First-principles data

At the r2SCAN+rVV10 level, Ba2OTe (P4/nmm) (at 600 K) shows a median speed (heat carriers along the worst direction) of 1.4 km/s and a median lifetime (heat carriers along the worst direction) of 5.0 ps.
According to r2SCAN+rVV10, brannerite-type MgV2O6 (C2/m) (at 600 K) has a median speed (heat carriers along the best direction) of 3.0 km/s and a median lifetime (heat carriers along the best direction) of 0.89 ps.